Calculations on an interstitial boron atom in akimotoite (magnesium metasilicate) with DFT (r2SCAN) yield a change of the cell's net moment with one B atom added of 1 μB.

With DFT (r2SCAN), we obtain for an interstitial boron atom in Hf2 N3 Ti1 (I4/mmm) a change of the cell's net moment with one B atom added of 0.00 μB.